First-principles data

Task: estimate the PET-OMat-S (machine-learned potential) result for Na2SrPbCl6 in R3 (+2.25% shear strain between [11-20] and [1-100]).
Answer: ΔE vs. the undeformed cell 0.396 meV atom⁻¹ and shear stress 0.180 GPa

Task: estimate the GGA-PBEsol result for SrV2O6 in C2/m (+0.8% biaxial strain in the (010) plane).
Answer: ΔE vs. the undeformed cell 0.564 meV atom⁻¹ and average in-plane normal stress (+ tensile, − compressive) 0.837 GPa

Q: What does HSEsol give for Mg2Pd3Sb in P-3m1, No. 164 (+2.4% biaxial strain in (0001), no Poisson relaxation) (remark: doubtful)?
A: The ΔE vs. the undeformed cell is 15.58 meV atom⁻¹.

Q: What does MACE-MPA-0 (machine-learned potential) give for KLaTi2O6 in C2/m, No. 12 (-1% uniaxial deformation along [010])?
A: The ΔE vs. the undeformed cell is 0.730 meV atom⁻¹ and the uniaxial stress (tension positive) is -1.358 GPa.

Q: What does GGA-PBEsol give for eta-AuSn4 in Ccce, No. 68 (-3% uniaxial deformation along [100]) (remark: doubtful)?
A: The ΔE vs. the undeformed cell is 4.652 meV atom⁻¹.

Task: estimate the GGA-PBEsol result for La3CuSnSe7 in P63, No. 173 (-1.2% isotropic strain within the (0001) plane).
Answer: ΔE vs. the undeformed cell 1.906 meV atom⁻¹ and average in-plane normal stress (+ tensile, − compressive) -0.959 GPa

Task: estimate the GGA-PBEsol result for Mg2AgGaSe4 in I-42m, No. 121 ([100], [001] shear strain component = +2.25%).
Answer: ΔE vs. the undeformed cell 0.870 meV atom⁻¹ and shear stress 0.492 GPa

Q: What does BLYP+D3(BJ) give for Rb2NaInF6 in I4/m, No. 87 (+3.6% isotropic strain within the (110) plane) (remark: doubtful)?
A: The ΔE vs. the undeformed cell is 10.23 meV atom⁻¹ and the average in-plane normal stress (+ tensile, − compressive) is 2.548 GPa.

Q: What does LDA give for Zn5S3SeTe in R3m (+3% biaxial strain in the (10-10) plane, other dimensions held)?
A: The ΔE vs. the undeformed cell is 19.22 meV atom⁻¹ and the average in-plane normal stress (+ tensile, − compressive) is 4.565 GPa.

Task: estimate the LDA result for MgAg2TiSe4 in I-4, No. 82 ([110], [001] shear strain component = +2.25%).
Answer: ΔE vs. the undeformed cell 0.511 meV atom⁻¹ and shear stress 0.280 GPa

Task: estimate the MACE-MPA-0 (machine-learned potential) result for α-tin monosulfide in Pnma, No. 62 (+3% biaxial strain in (001), no Poisson relaxation).
Answer: ΔE vs. the undeformed cell 6.983 meV atom⁻¹ and average in-plane normal stress (+ tensile, − compressive) 1.358 GPa

Q: What does SevenNet-l3i5 (machine-learned potential) give for Mn2CoGa in F-43m, No. 216 (+1.6% isotropic strain within the (111) plane)?
A: The ΔE vs. the undeformed cell is 2.898 meV atom⁻¹ and the average in-plane normal stress (+ tensile, − compressive) is 2.499 GPa.

Q: What does MACE-MPA-0 (machine-learned potential) give for MnFeB2 in Amm2, No. 38 (+3% isotropic strain within the (001) plane)?
A: The ΔE vs. the undeformed cell is 16.96 meV atom⁻¹ and the average in-plane normal stress (+ tensile, − compressive) is 10.86 GPa.

Q: What does r²SCAN give for LiSn2I5 in C2, No. 5 (-1% uniaxial deformation along [100])?
A: The ΔE vs. the undeformed cell is 0.222 meV atom⁻¹ and the uniaxial stress (tension positive) is -0.179 GPa.

Q: What does r²SCAN give for BeZn4SeTe4 in Imm2, No. 44 (+1.5% isotropic strain within the (001) plane)?
A: The ΔE vs. the undeformed cell is 2.718 meV atom⁻¹ and the average in-plane normal stress (+ tensile, − compressive) is 1.090 GPa.

Q: What does AM05 give for La2Zn2AsSbO2 in P4mm, No. 99 (+1.6% isotropic strain within the (001) plane)?
A: The ΔE vs. the undeformed cell is 4.285 meV atom⁻¹ and the average in-plane normal stress (+ tensile, − compressive) is 2.219 GPa.